Calculated properties

Task: estimate the DFT-PBE result for PtNiGeSi(010) surface [P21/m, #11] (3.6 Å thick film).
Answer: density of states within about 0.2 eV of the Fermi level 0.482 states/eV per atom

Task: estimate the RPBE result for a (0001) film of Zn (t ≈ 7 Å, outermost Zn atoms replaced with Al).
Answer: density of states within about 0.2 eV of the Fermi level 0.514 states/eV per atom

Q: What does DFT (LDA) give for a sheet of TiSnS4 (titanium tin sulfide) [C2/m, #12] (1-layer slab)?
A: The density of states within about 0.2 eV of the Fermi level is 0.188 states/eV per atom.

Task: estimate the DFT-PBE result for a (11-20) film of SrGaAl (about 11 Å thick, with In for the outermost Al).
Answer: density of states within about 0.2 eV of the Fermi level 0.776 states/eV per atom

Q: What does DFT-PBE give for a (10-10) slab of stumpflite (PtSb) (11.0 Å thick film)?
A: The density of states within about 0.2 eV of the Fermi level is 0.455 states/eV per atom.

Task: estimate the DFT-PBE result for a (11-20) slab of WMoN2 (tungsten molybdenum nitride) [P3m1, #156] (4.4 Å thick film).
Answer: density of states within about 0.2 eV of the Fermi level 0.451 states/eV per atom

Task: estimate the DFT-PBE result for a (100) slab of Co2ZrSi2 (cobalt zirconium silicide) [I4/mmm, #139] (3.7 Å thick film).
Answer: density of states within about 0.2 eV of the Fermi level 0.897 states/eV per atom

Task: estimate the DFT-PBE result for Ta2AsP(010) surface [Imm2, #44] (5.1 Å thick film).
Answer: density of states within about 0.2 eV of the Fermi level 0.810 states/eV per atom

Task: estimate the PBE+D3(BJ) result for a sheet of NbSe2 (niobium selenide) [P63/mmc, #194] (4-layer).
Answer: density of states within about 0.2 eV of the Fermi level 0.866 states/eV per atom

Q: What does DFT-PBE give for intermetallic WNb(010) surface [Cmmm, #65] (9.1 Å thick film)?
A: The density of states within about 0.2 eV of the Fermi level is 0.855 states/eV per atom.

Task: estimate the DFT-PBE result for the (001) surface of TaGeSi [C2] (20.0 Å film).
Answer: density of states within about 0.2 eV of the Fermi level 0.479 states/eV per atom

Q: What does DFT-PBE give for intermetallic MnFe2Co(010) surface [Imm2, #44] (8.1 Å thick film)?
A: The density of states within about 0.2 eV of the Fermi level is 1.120 states/eV per atom, the spin polarisation near the Fermi level is 0.36 % and the largest spin moment on one atom is 3.069 μB.

Task: estimate the DFT-r2SCAN result for intermetallic Ti4AgCu(110) surface [P4/mmm, #123] (4.1 Å thick film).
Answer: density of states within about 0.2 eV of the Fermi level 1.562 states/eV per atom

Q: What does DFT-PBE give for D03 Fe3Co [Fm-3m] (remark: doubtful)?
A: The density of states within about 0.2 eV of the Fermi level is 0.548 states/eV per atom, the mean Fermi velocity is 3.643 10⁵ m/s and the spin polarisation near the Fermi level is -6.35 %.

Q: What does DFT-PBEsol give for the (10-10) surface of NiAs-type NiBi [P63/mmc] (3.6 Å film)?
A: The density of states within about 0.2 eV of the Fermi level is 1.317 states/eV per atom.

Q: What does DFT (LDA) give for a sheet of CdI2-type CoO2 (1-layer slab)?
A: The density of states within about 0.2 eV of the Fermi level is 0.798 states/eV per atom, the spin polarisation near the Fermi level is -67.97 % and the largest spin moment on one atom is 0.768 μB.

Task: estimate the DFT (LDA) result for a sheet of SbVSe4 [P2/m, #10] (1-layer slab) (remark: doubtful: the cell's symmetry or starting geometry may have kept it from a lower structure).
Answer: density of states within about 0.2 eV of the Fermi level 0.508 states/eV per atom, spin polarisation near the Fermi level 24.63 % and largest spin moment on one atom 0.213 μB

Q: What does DFT-r2SCAN give for Pd2GeSi(100) surface [P21, #4] (14.8 Å thick film)?
A: The density of states within about 0.2 eV of the Fermi level is 0.349 states/eV per atom.

Task: estimate the DFT-PBE result for delta-Al3Ni2 [P-3m1, #164].
Answer: density of states within about 0.2 eV of the Fermi level 0.269 states/eV per atom

Task: estimate the vdW-DF-cx result for C54 TiSi2(001) surface [Fddd, #70] (17.0 Å thick film).
Answer: density of states within about 0.2 eV of the Fermi level 0.484 states/eV per atom

Task: estimate the DFT-PBE result for FeNiB2 (iron nickel boride) [Amm2, #38].
Answer: density of states within about 0.2 eV of the Fermi level 0.389 states/eV per atom, mean Fermi velocity 3.426 10⁵ m/s, spin polarisation near the Fermi level 9.53 % and largest spin moment on one atom 1.192 μB

Task: estimate the DFT-PBE result for intermetallic KLaAl8 [C2/m, #12] (remark: doubtful).
Answer: density of states within about 0.2 eV of the Fermi level 0.265 states/eV per atom

Q: What does DFT-PBE give for a (010) slab of FeSb2 (iron antimonide) [Pnnm, #58] (12.9 Å thick film) (remark: doubtful)?
A: The density of states within about 0.2 eV of the Fermi level is 0.652 states/eV per atom.

Q: What does DFT-PBEsol give for intermetallic Mg2PdZn(110) surface [P4/mmm, #123] (9.1 Å thick film)?
A: The density of states within about 0.2 eV of the Fermi level is 0.398 states/eV per atom.

Q: What does DFT-PBEsol give for a (0001) film of Cu (about 13 Å thick, with Ir for the outermost Cu)?
A: The density of states within about 0.2 eV of the Fermi level is 0.761 states/eV per atom.

Task: estimate the LDA (VWN) result for intermetallic LuAl3(0001) surface [P63/mmc, #194] (6.9 Å thick film) (remark: doubtful).
Answer: density of states within about 0.2 eV of the Fermi level 0.472 states/eV per atom

Q: What does DFT-PBE give for a (001) film of Sr2FeO4 (strontium iron oxide) (thickness ≈ 12 Å, indices referred to the ordered cell, Pb substituted for the outermost Sr) (remark: doubtful)?
A: The density of states within about 0.2 eV of the Fermi level is 0.212 states/eV per atom and the spin polarisation near the Fermi level is -45.12 %.

Q: What does DFT-PBE give for L12 FePd3(111) surface (6.7 Å thick film)?
A: The density of states within about 0.2 eV of the Fermi level is 0.974 states/eV per atom, the spin polarisation near the Fermi level is -51.54 % and the largest spin moment on one atom is 3.325 μB.

Task: estimate the DFT-PBE result for the (010) surface of NbMo5 [Cmmm] (6.7 Å film).
Answer: density of states within about 0.2 eV of the Fermi level 0.961 states/eV per atom

Task: estimate the optB86b-vdW result for NaCl-type LuBi(001) surface (9.2 Å thick film).
Answer: density of states within about 0.2 eV of the Fermi level 0.152 states/eV per atom

Q: What does DFT-PBEsol give for intermetallic LiPd(11-20) surface [P-6m2, #187] (5.5 Å thick film) (remark: doubtful)?
A: The density of states within about 0.2 eV of the Fermi level is 0.391 states/eV per atom.

Task: estimate the RPBE result for a (010) slab of HfTiSi4 (hafnium titanium silicide) [Amm2, #38] (5.4 Å thick film) (remark: doubtful).
Answer: density of states within about 0.2 eV of the Fermi level 0.817 states/eV per atom